Calculated properties

- H-elimination step cyclo[CCH(O)CH2CH2CHCHCH2CH2]* → cyclo[CCH(O)CH2CH2CCHCH2CH2]* + H* on an Ir(111) slab: harmonic transition-state theory on RPBE//rev-vdW-DF2 log10 k_fwd (s⁻¹) at 200 °C 13.0, log10 k_fwd (s⁻¹) at 300 °C 13.0, log10 k_fwd (s⁻¹) at 400 °C 13.1, log₁₀(k_−1/s⁻¹), reverse step, per site with θ = 1 for each reacting adsorbate, T = 300 °C 7.6